Rh7Sc (space group Fm-3m) was studied in r²SCAN, where its current spin polarisation (positive for majority spin) equals 0.00 %, its smallest unscreened plasma frequency for any polarisation direction equals 6.86 eV, its largest principal plasma frequency equals 6.86 eV, its electron mean free path–resistivity product λρ_0 equals 6.1 10⁻¹⁶ Ω m², its best-axis ρλ product equals 6.1 10⁻¹⁶ Ω m² and its ρλ along the worst axis equals 6.1 10⁻¹⁶ Ω m².
Within r²SCAN, Cu2SrZn3 (space group P6/mmm) is found to have a current spin polarisation (positive for majority spin) of 0.00 %, a smallest unscreened plasma frequency for any polarisation direction of 5.87 eV, a largest principal plasma frequency of 8.12 eV, an electron mean free path–resistivity product λρ_0 of 9.6 10⁻¹⁶ Ω m², a best-axis ρλ product of 6.9 10⁻¹⁶ Ω m² and a ρλ along the worst axis of 11.9 10⁻¹⁶ Ω m².
Within r²SCAN, Ni13Ga3Ge6 (space group P3121) is found to have a current spin polarisation (positive for majority spin) of 0.00 %, a smallest unscreened plasma frequency for any polarisation direction of 1.82 eV, a largest principal plasma frequency of 2.51 eV, an electron mean free path–resistivity product λρ_0 of 29.0 10⁻¹⁶ Ω m², a best-axis ρλ product of 22.7 10⁻¹⁶ Ω m² and a ρλ along the worst axis of 33.7 10⁻¹⁶ Ω m².
AlCo2 (space group P-3m1) was studied in r²SCAN, where its current spin polarisation (positive for majority spin) equals 94 %, its smallest unscreened plasma frequency for any polarisation direction equals 5.51 eV, its largest principal plasma frequency equals 5.82 eV, its electron mean free path–resistivity product λρ_0 equals 11.8 10⁻¹⁶ Ω m², its best-axis ρλ product equals 11.5 10⁻¹⁶ Ω m² and its ρλ along the worst axis equals 12.4 10⁻¹⁶ Ω m².
Al4BaRh (space group Pmma) was studied in r²SCAN, where its current spin polarisation (positive for majority spin) equals 0.00 %, its smallest unscreened plasma frequency for any polarisation direction equals 2.93 eV, its largest principal plasma frequency equals 4.05 eV, its electron mean free path–resistivity product λρ_0 equals 24.4 10⁻¹⁶ Ω m², its best-axis ρλ product equals 18.8 10⁻¹⁶ Ω m² and its ρλ along the worst axis equals 29.2 10⁻¹⁶ Ω m².
Within r²SCAN, HfIr3 (space group Pm-3m) is found to have a current spin polarisation (positive for majority spin) of 0.00 %, a smallest unscreened plasma frequency for any polarisation direction of 5.94 eV, a largest principal plasma frequency of 5.94 eV, an electron mean free path–resistivity product λρ_0 of 8.5 10⁻¹⁶ Ω m², a best-axis ρλ product of 8.5 10⁻¹⁶ Ω m² and a ρλ along the worst axis of 8.5 10⁻¹⁶ Ω m².
Within r²SCAN, Al2CuV (space group P4/mmm) is found to have a current spin polarisation (positive for majority spin) of 0.00 %, a smallest unscreened plasma frequency for any polarisation direction of 3.00 eV, a largest principal plasma frequency of 4.11 eV, an electron mean free path–resistivity product λρ_0 of 19.6 10⁻¹⁶ Ω m², a best-axis ρλ product of 14.2 10⁻¹⁶ Ω m² and a ρλ along the worst axis of 24.1 10⁻¹⁶ Ω m².
Al4U (space group Imma) was studied in r²SCAN, where its current spin polarisation (positive for majority spin) equals 0.00 %, its smallest unscreened plasma frequency for any polarisation direction equals 2.06 eV, its largest principal plasma frequency equals 3.04 eV, its electron mean free path–resistivity product λρ_0 equals 31.6 10⁻¹⁶ Ω m², its best-axis ρλ product equals 23.6 10⁻¹⁶ Ω m² and its ρλ along the worst axis equals 46.2 10⁻¹⁶ Ω m².